Calculated properties

BEEF-vdW gives AlTi<sub>4</sub>C<sub>2</sub>As (P-6m2) a volume of 13.7 Å³ per atom.
PET-OMat-S (machine-learned potential) gives Fe<sub>3</sub>Zr<sub>8</sub>Ge (P422) (remark: doubtful: it relaxed to a cell whose proportions differ from the given one's by over 8%) a shear modulus (Hill average) of 25.10 GPa, a Young's modulus (Hill average) of 69.46 GPa, an elastic constant C11 of 139.7 GPa, an elastic constant C12 of 100.7 GPa, an elastic constant C13 of 70.85 GPa and an elastic constant C33 of 137.8 GPa.
r2SCAN+D3(BJ) predicts that Sr3CaTe4 (Cmmm) has a formation energy of -2.02 eV per atom.
GGA-PBEsol predicts that Mg5S3Se2 (Cm) has a volume of 23.9 Å³ per atom.